Simulation summary

| crystal | symmetry | case | theory | remark | axial ⁹¹Zr hyperfine coupling b (A∥ = a + 2b) [MHz] |
|---|---|---|---|---|---|
| ordered Hf0.5Zr0.5O2 | Pc | W–Al complex (W_Hf–Al_Zr), polar orthorhombic phase, Hf and Zr in alternate (001) planes, charge +2, spin 1/2, about C1 symmetry, nucleus: Zr with 7 O at 2.06 to 2.30 Å, 3.64 Å from the atom with the most spin | DD-PBE0 on HSE06 geometries | the isotropic part lacks core polarization | -0.27 |
| c-In2O3 | - | O–Zr complex (O_i–Zr_In), charge 0, spin 1/2, on the In site with 6 O at a mean 2.19 Å, about C1 symmetry, nucleus: Zr with 7 O at 2.01 to 2.23 Å, part of the defect, 2.01 Å from the atom with the most spin | r2SCAN on HSE06 geometries | this charge is never the stable one; the isotropic part lacks core polarization; in a test radical the isotropic part was over 25% off the all-electron value | 0.59 |